First-principles data

Sc₅GaN₆ (scandium gallium nitride) (Pmmm, no. 47), V_Sc[0] center (site 2 of 3), 48-atom simulation cell, with respect to the elemental phases by DFT (PBEsol) -> formation enthalpy 9.49 eV
Sr₂UCuAgS₅ (Cm, no. 8) by DFT (PBEsol) -> maximum atom-resolved spin moment 1.962 μB, E_mix (ref. Sr₂UCu₂S₅ and Sr₂UAg₂S₅, both C2/m) 6.707 meV per atom
BaNiSi (barium nickel silicide) (Cmce, no. 64), (0 0 1) face, 7.5 Å slab by HSE06 hybrid DFT (remark: doubtful: this k-mesh is coarse for a metal) -> work function Φ 3.92 eV
Sc₄P₃Te (P6₃/mmc, no. 194), V_P[0] center (site 1 of 2), calculated in a cell of 48 atoms by DFT (PBEsol) -> average DOS within approximately ±0.4 eV of the Fermi level 0.328 states/eV per atom
intermetallic SrLaIr₂Ga₂ (P3̄m1, no. 164), Pt_Ir center, site fraction 1/8 by DFT (PBEsol) -> average DOS within approximately ±0.4 eV of the Fermi level 0.564 states/eV per atom
intermetallic RhNiAl₂ (P4/mmm, no. 123) by DFT (PBEsol) -> formation energy per atom -0.83 eV per atom
K₄BaU₃O₁₂ (potassium barium uranium oxide) (Im3̄m, no. 229) by LDA+U -> computed largest gap near E_F 2.918 eV, computed energy gap between occupied and unoccupied states 2.918 eV
HfTi₅N₅ (hafnium titanium nitride) (C2/m, no. 12), W_Hf center, site fraction 1/4 by HSE06 hybrid DFT (remark: doubtful: it includes the strain energy of another functional's geometry) -> ΔE_sub 3.42 eV
Ba₂TaRuO₆ (barium tantalum ruthenium oxide) (P4/mmm, no. 123), P_O center (next to 2 Ta), site fraction 1/24 by r2SCAN meta-GGA -> a 5.743 angstrom, lattice parameter c 4.192 angstrom, ⟨d⟩ from the doped site to its 2 NNs 2.283 angstrom, atomic volume change ΔΩ/Ω_0 3.186 %
ordered FeSi₁.₅Ge₂.₅As₁.₅P₂.₅ (P1, no. 1) by PBEsol+U -> onset energy of strong light absorption (abs. coeff. 10/μm) 1.823 eV, reflectance at 589 nm 50.37 %, index of refraction at 589 nm 5.684, optical extinction coefficient at a wavelength of 589 nm 1.066, index of refraction at 193 nm 1.166, optical extinction coefficient at a wavelength of 193 nm 2.948
pyrite-type zinc peroxide, As_O center, site fraction 1/32 by r2SCAN+D4 -> net spin magnetization integrated over the cell 1 μB, maximum atom-resolved spin moment 0.117 μB
ScHfZr₂N (scandium hafnium zirconium nitride) (P2/m, no. 10), Sn_Zr center, site fraction 1/12 by r2SCAN+SOC -> average DOS within approximately ±0.4 eV of the Fermi level 0.828 states/eV per atom
VNbCSn (P-6m2), (11-20) surface, 6.3 Å film by r2SCAN meta-GGA -> mean nearest-neighbor separation 2.238 angstrom, slab thickness between the outermost nuclei 5.497 angstrom, minimum interatomic distance 1.951 angstrom
ZrPd14Au (P4/mmm), neutral Pd vacancy (site 2 of 5), 32-atom cell by HSE06 hybrid DFT -> average DOS within approximately ±0.4 eV of the Fermi level 0.796 states/eV per atom
GaAl2P2Sb (Cm), (010) surface, 4.0 Å film by HSE06 hybrid DFT -> computed band-gap energy 2.55 eV
CaCr2HfO6 (R3) by WC -> maximum atom-resolved spin moment 2.639 μB
NaSrLaF6 (P3), O substituting for F (next to 8 F, 1 La, 1 Na and 2 Sr), 5.56% O by DFT (PBEsol) -> net spin magnetization integrated over the cell 1 μB, maximum atom-resolved spin moment 0.868 μB
Sr₃Al₂Si₂ (strontium aluminum silicide) (Immm, no. 71), (0 1 0) face, 4.8 Å slab by DFT (PBEsol) -> work function Φ 2.48 eV
MgSn₃O₄ (magnesium tin oxide) (C2/m, no. 12), 2D sheet, layer count 2 by HSEsol -> ionization energy 5.08 eV
TlMnAsI₆(112̄0) surface (P312, no. 149), 7.3 Å slab by DFT (PBEsol) -> ionization energy 5.74 eV
HCoOCl (P6₃mc, no. 186) by SevenNet-0 (machine-learned potential) -> volume 13.7 Å3/atom
ordered CaZn₀.₅Cd₀.₅As₀.₂₅P₀.₇₅ (Pm, no. 6) by r2SCAN meta-GGA -> E_mix (ref. Ca₂ZnCdP₂ and Ca₂ZnCdAs₂, both P2/m) 0.276 meV per atom
intermetallic TaFeRhZn(1 1 0) surface (F4̄3m, no. 216), 6.4 Å slab by DFT (PBEsol) (remark: doubtful) -> surface formation energy 2.54 J/m²
Cs2RbCrF6 (Fm-3m) by PET-OMat-S (machine-learned potential) -> volume 20.5 Å3/atom